Crystal	Space group	Method	Formation energy [eV/atom]
LiNaSO4	I-4	RPA@r²SCAN	-2.0
Hf₃N	P6₃22, hexagonal	r²SCAN	-1.1